According to DFT (LDA), InSb₂Se in P1̄, #2 has a calculated E_gap of 0.00 eV.

At the BEEF-vdW level, the (0001) surface of TiCo3 in R-3m (12.3 Å film) (remark: doubtful) shows a calculated E_gap of 0.00 eV.

At the hybrid DFT (HSE06) level, the (010) surface of CsH2I in Pmmn (11.1 Å film) shows a calculated E_gap of 4.89 eV.

According to HSE06+D3(BJ), a 2D form of PtTeSe₄ in C2/m, #12 (1 monolayer) has a calculated E_gap of 1.14 eV.

According to hybrid DFT (HSE06), YScAl₂N₄ (112̄0) in R3m, #160 (4.7 Å thick) has a calculated E_gap of 2.04 eV.

According to r2SCAN+rVV10, TaV2WTe8 in Imm2 has a calculated E_gap of 0.00 eV.

At the hybrid DFT (HSE06) level, Ca₈Mg₂Rh (0 0 1) in C2/m, #12 (20.1 Å thick) shows a calculated E_gap of 0.00 eV.

According to rev-vdW-DF2, TiHfZrTaSe₈ in Cm, #8 has a calculated E_gap of 0.00 eV.

At the r2SCAN+D3(BJ)-ATM level, KLuO₂ in R3̄m, #166 shows a calculated E_gap of 4.22 eV.

According to hybrid DFT (HSE06), the (110) surface of TaCu2Al in P4mm (6.0 Å film) has a calculated E_gap of 0.00 eV.

At the DFT (LDA) level, RbF2 in I4/mmm shows a calculated E_gap of 0.00 eV.

According to HISS, ordered In₀.₂₅Ga₀.₇₅P₀.₇₅As₀.₂₅ (112̄0) in R3m, #160 (7.9 Å thick) has a calculated E_gap of 2.11 eV.

At the DFT (r2SCAN) level, SrAu₂In (101̄0) in P6₃/mmc, #194 (12.4 Å thick) shows a calculated E_gap of 0.00 eV.

According to hybrid DFT (HSE06), VPd₃ (0001) in P6₃/mmc, #194 (4.4 Å thick) has a calculated E_gap of 0.00 eV.

In experiments on bulk Mo2C (alpha-Mo2C, orthorhombic, Pbcn), the band gap is 0 eV (a metal, no gap). According to HISS, the (110) surface of Mo2C in Pbcn (3.7 Å film) has a calculated E_gap of 0.00 eV.

At the hybrid DFT (HSE06) level, CsRb3F8 in Immm shows a calculated E_gap of 0.00 eV.

At the vdW-DF-C09 level, MgCd2Te3 in Cc shows a calculated E_gap of 1.24 eV.

According to hybrid DFT (HSE06), pentamagnesium digallide in C2/c, #15 has a calculated E_gap of 0.00 eV.

At the hybrid DFT (HSE06) level, SbAsAg₂Se₄ in P2/m, #10 shows a calculated E_gap of 0.00 eV.

According to DFT (PBEsol), SrAgBi (0 1 0) in Pnma, #62 (9.9 Å thick) has a calculated E_gap of 0.00 eV.

According to MS1, a (101̄0) slab of Sc₃RuPt₂ (slab thickness ca. 12 Å, Miller indices {211} in the underlying cubic lattice, Cu substitution at the outermost Pt positions) has a calculated E_gap of 0.00 eV.

At the hybrid DFT (HSE06) level, BaZn₂Si₂O₇ in Cmcm, #63 shows a calculated E_gap of 5.26 eV.

According to hybrid DFT (HSE06), Sc₆TaO₁₂ in R3̄, #148 has a calculated E_gap of 0.00 eV.

According to HSE06+D3, a 2D form of C₃NH₅Br in P1̄, #2 (1 monolayer) has a calculated E_gap of 4.99 eV.